DFT results

PBEsol predicts that cubic AlZnNiSc [F$\bar{4}$3m] has a DOS near E$_{F}$ (about ±0.2 eV) of 0.481 states/eV per atom, an average v$_{F}$ of 4.319 10⁵ m/s, a Hill-averaged shear modulus G$_{H}$ of 51.36 GPa, a modulus of elasticity (Hill average) of 134.8 GPa, a second-order elastic constant C$_{11}$ of 159.0 GPa and a second-order elastic constant C$_{12}$ of 100.1 GPa.
r²SCANh predicts that AgTlTe2 [I-42d] (remark: doubtful: the k-mesh, or the interpolation on it, may be too coarse) has a calculated band-gap energy of 0.2 eV. Experimentally, AgTlTe2 (phase not stated) has a band gap of 0.6 eV.
r²SCAN gives orthorhombic Co$_{4}$Ta$_{3}$Ge$_{2}$Si$_{2}$ [Immm] (in the unit cell of Zr$_{3}$Co$_{4}$Ge$_{2}$Si$_{2}$) a DOS near E$_{F}$ (about ±0.4 eV) of 0.540 states/eV per atom, a Hill-averaged shear modulus G$_{H}$ of 93.06 GPa, a modulus of elasticity (Hill average) of 231.8 GPa, a Poisson's ratio (Hill) of 0.246, a longitudinal wave speed c$_{L}$ in a polycrystal of 5.167 km s⁻¹ and a polycrystalline shear wave velocity of 3.000 km s⁻¹.
rVV10 predicts that monoclinic C$_{26}$H$_{12}$Br$_{4}$FeO$_{2}$S$_{12}$ [C2/c] (+2% equibiaxial strain in (001), other strain components zero) has a net spin moment of 0.1 μB/atom.